| compound | space group | method | remark | formation enthalpy [eV/atom] |
|---|---|---|---|---|
| Sn3Pb | I-42d | PET-MAD-S 1.6 (machine-learned potential) | - | 0.12 |
| NiTi2W | P4/mmm | DFT (LDA) | doubtful: it includes the strain energy of another functional's geometry | -0.22 |
| GeSiO4 | P-421m | DFT (PBEsol) | - | -2.27 |
| TiRhZn | P-3m1 | optPBE-vdW | doubtful: it includes the strain energy of another functional's geometry | -0.57 |
| As2Bi4Po6Se3 | C2/m | r2SCAN+rVV10 | doubtful: it includes the strain energy of another functional's geometry | -0.17 |
| BaLu2NiO5 | Immm | hybrid DFT (HSE06) | - | -2.99 |
| Pt4Rh5 | I4/mmm | DFT (r2SCAN) | - | -0.02 |
| VCr2Mn3 | P4/mmm | PET-OMat-S (machine-learned potential) | - | -0.08 |
| BeZnTe2 | Cm | WC | doubtful: it includes the strain energy of another functional's geometry | -0.37 |
| Ag2Ba3CuIn3Mg6 | Fmm2 | PET-OMAD-S (machine-learned potential) | - | -0.22 |
| As3CsK | Fmmm | PET-MAD-S 1.6 (machine-learned potential) | - | -0.57 |
| Nb2Ti3 | I4/mmm | r2SCAN+D3(BJ) | - | 0.08 |
| Co2MgO3 | Immm | DFT (r2SCAN) | not the ground state; doubtful | -1.68 |
| Lu2Ni2Sn | P4/mbm | DFT (r2SCAN) | - | -0.60 |
| Sc7Y3 | C2/m | PET-MAD-S 1.6 (machine-learned potential) | - | 0.09 |
| ordered PbSe0.75Te0.25 | P21/m | DFT (r2SCAN) | - | -0.63 |
| BaN3W | C2/m | PET-OMat-S (machine-learned potential) | - | -0.69 |
| LiO3Ru | Pnma | hybrid DFT (HSE06) | doubtful: it includes the strain energy of another functional's geometry | -1.11 |
| Ge2NpPd2 | I4/mmm | PET-OMat-S (machine-learned potential) | - | -0.46 |
| HfMoSi | Pnma | DFT (r2SCAN) | - | -0.74 |
| Cd4HgSeTe4 | Imm2 | MS1 | - | -0.42 |
| Co5Ru4 | I4/mmm | DFT (PBEsol) | - | 0.12 |
| KMnO5Y2 | Immm | DFT (r2SCAN) | - | -3.01 |
| Mn5Te6 | R-3 | PET-OMat-S (machine-learned potential) | - | -0.18 |
| CuHf4Zn | P4/mmm | vdW-DF | doubtful: it includes the strain energy of another functional's geometry | -0.14 |
| In2AsBi | I-42d | PBEsol+D3 | doubtful: it includes the strain energy of another functional's geometry | -0.05 |
| Pd3Se2 | Cmcm | DFT (PBEsol) | - | -0.26 |
| YAl2InN4 | P2/m | WC | - | -1.15 |
| Ga3KNa2Te6 | C2/m | PET-MAD-S 1.6 (machine-learned potential) | - | -0.58 |
| HfNTa2 | P4/nmm | SOGGA | doubtful: it includes the strain energy of another functional's geometry | -0.93 |
| As4W5 | I4/m | hybrid DFT (HSE06) | doubtful: it includes the strain energy of another functional's geometry | -0.08 |
| La6SbAs2Br6 | P-31m | vdW-DF2 | doubtful: it includes the strain energy of another functional's geometry | -1.89 |